First-principles data

We ran SevenNet-l3i5 (machine-learned potential) on NaLaHf2O6 (I-42m) (+2% uniaxial strain along [001], other dimensions held) and found that its energy difference ΔE with respect to the unstrained lattice is 5.491 meV per atom and its longitudinal stress in uniaxial tension (+) or compression (−) is 6.275 GPa.

When ordered W0.5Mo0.5SSe (P-6m2) (+3% biaxial strain in the (0001) plane) is calculated with GFN1-xTB (tight binding) (remark: doubtful: it relaxed to a cell whose proportions differ from the given one's by over 8%), the energy difference ΔE with respect to the unstrained lattice is 18.81 meV per atom and the mean in-plane stress (negative in compression) is 5.267 GPa.

We ran PET-OMAD-S+D3(BJ) (machine-learned potential) on ordered WS0.75SeTe0.25 (Cm) (-0.8% uniaxial strain along [010]) and found that its energy difference ΔE with respect to the unstrained lattice is 0.830 meV per atom and its longitudinal stress in uniaxial tension (+) or compression (−) is -1.736 GPa.

When HfZrCN (R3m) (-3.6% biaxial strain in the (10-10) plane, other dimensions held) is calculated with CHGNet 0.3.0 (machine-learned potential), the energy difference ΔE with respect to the unstrained lattice is 56.95 meV per atom and the mean in-plane stress (negative in compression) is -22.84 GPa.

When an isolated sheet of ordered In0.75Ga0.25Se (+4% biaxial strain in its plane) is calculated with GGA-PBEsol, the energy difference ΔE with respect to the unstrained lattice is 22.31 meV per atom and the average in-plane stress (tensile positive) is 2.498 N/m.

When ordered K2LiAs0.5P0.5 (Amm2) (-1.5% biaxial strain in the (001) plane) is calculated with PET-OMAD-S+D3(BJ) (machine-learned potential), the energy difference ΔE with respect to the unstrained lattice is 1.610 meV per atom and the mean in-plane stress (negative in compression) is -0.681 GPa.

We ran GGA-PBEsol on ordered ZnS0.625Se0.375 (P3m1) (+3% biaxial strain in the (0001) plane) and found that its energy difference ΔE with respect to the unstrained lattice is 15.27 meV per atom and its mean in-plane stress (negative in compression) is 4.005 GPa.

When SnGeSi (P3m1) (-2.4% uniaxial strain along [0001]) is calculated with GFN1-xTB (tight binding), the energy difference ΔE with respect to the unstrained lattice is 4.349 meV per atom and the longitudinal stress in uniaxial tension (+) or compression (−) is -2.093 GPa.

When an isolated sheet of MoReS4 (+3% biaxial strain in its plane) is calculated with PET-OMAD-S (machine-learned potential), the energy difference ΔE with respect to the unstrained lattice is 19.02 meV per atom and the average in-plane stress (tensile positive) is 3.475 N/m.

When ordered W0.25Mo0.75Se0.5Te1.5 (P-6m2) (+3.38% shear strain between [11-20] and [1-100]) is calculated with rev-vdW-DF2, the energy difference ΔE with respect to the unstrained lattice is 4.645 meV per atom and the stress in shear is 1.823 GPa.

When MoWO6 (P4mm) (+1.5% biaxial strain in the (001) plane) is calculated with r²SCAN (remark: doubtful), the energy difference ΔE with respect to the unstrained lattice is 8.388 meV per atom.

When ordered Sn0.25Si0.75 (P-4m2) (-1.5% biaxial strain in the (001) plane) is calculated with GGA-PBE, the energy difference ΔE with respect to the unstrained lattice is 4.467 meV per atom and the mean in-plane stress (negative in compression) is -2.024 GPa.